DFT results

reaction IrCp(CO)2* → IrCp(CO)* + CO* on Ir(111) precovered with 5.6 NH per nm², lateral cell area: 1.61 nm² by harmonic transition-state theory on RPBE//rev-vdW-DF2 (remark: the layer rearranges into a lower form than its reference; the layer has a lower arrangement that the search missed; counts from the reactant's rearranged layer; the top may be too high, as its layer is in a higher form than the reactant's; the search may have missed a lower arrangement of the layer; may be too fast, as any rise to the separated fragments isn't counted) -> log10 of the forward rate constant in s⁻¹ at 200 °C 6.2, log10 of the forward rate constant in s⁻¹ at 300 °C 7.3, log10 of the forward rate constant in s⁻¹ at 400 °C 8.1
the reaction HCOOH* → HCOO* + H* on Mo(321) precovered with 3.6 N(CH3)2 per nm², 1.11 nm² cell by harmonic transition-state theory on RPBE//rev-vdW-DF2 -> log10 of the forward rate constant in s⁻¹ at 200 °C 9.2, log10 of the forward rate constant in s⁻¹ at 300 °C 9.9, log10 of the forward rate constant in s⁻¹ at 400 °C 10.4, log10(k_rev/s⁻¹) at 300 °C, per site at unit coverages -2.9
reaction Rh(acac)(cod)* + O* → Rh(acac)* + cyclo[CH(O)CH2CH2CHCHCH2CH2CH]* on Rh(111) precovered with 7.6 O per nm², 1.57 nm² cell, acac: acetylacetonate, cod: 1,5-cyclooctadiene by harmonic transition-state theory on rev-vdW-DF2 (remark: this method missed its lab check on clean surfaces' barriers; the layer rearranges into a higher form than its reference, and a lower one may exist; the layer has a lower arrangement that the search missed; the barrier may be too high, as the path starts above the reactants' lowest state; the search may have missed a lower arrangement of the layer; the barrier may be too low, as DFT didn't follow the whole path; DFT didn't follow the whole path; may be too fast, as any rise to the separated fragments isn't counted) -> base-10 logarithm of the per-site forward rate constant in s⁻¹ at 200 °C and unit coverages -28.1, base-10 logarithm of the per-site forward rate constant in s⁻¹ at 300 °C and unit coverages -21.2, base-10 logarithm of the per-site forward rate constant in s⁻¹ at 400 °C and unit coverages -16.3
the reaction Ru(cymene)(tmm)* → Ru(tmm)* + cymene* on Ru(0001) precovered with 3.8 NH per nm², 1.59 nm² cell, cymene: p-cymene, tmm: trimethylenemethane by harmonic transition-state theory on r²SCAN+rVV10//rev-vdW-DF2 (remark: the same calculation in rev-vdW-DF2 missed its lab check on clean surfaces' barriers; the path may rise further; only an estimate, as no saddle converged; may be too fast, as any rise to the separated fragments isn't counted) -> log10 of the forward rate constant in s⁻¹ at 200 °C 1.9, log10 of the forward rate constant in s⁻¹ at 300 °C 4.0, log10 of the forward rate constant in s⁻¹ at 400 °C 5.5